Computed values

rev-vdW-DF2 run on C2H5(ads) on Ru(0001) at a preadsorbed DMBD coverage of 1.3 nm⁻², 1.59 nm² cell, dmbd: 2,3-dimethylbutadiene finished: q_ads (Bader) = -0.31 e, change in surface work function after adsorption = -0.18 eV, maximum harmonic vibrational wavenumber of the adsorbate = 3006 cm-1
rev-vdW-DF2 run on Ir(EtCp)(cod) adsorbed on Ir(211) precovered with 1.1 (EtCp) per nm², 1.82 nm² cell, cod: 1,5-cyclooctadiene (remark: the layer rearranges into a higher form than its reference, and a lower one may exist; an adsorbate's ring lies on the surface, and has nearly left its metal; the search may have missed a lower arrangement of the layer) finished: q_ads (Bader) = -0.34 e, change in surface work function after adsorption = -0.60 eV, maximum harmonic vibrational wavenumber of the adsorbate = 3026 cm-1